DFT results

Q: What does PBE give for Ga_Si in L21 CrCo2Si (1 in 8)?
A: The lattice parameter a is 5.645 angstrom, the average bond length at the dopant site (8 nearest neighbors) is 2.498 angstrom and the ΔV_atom/V_atom is 0.564 %.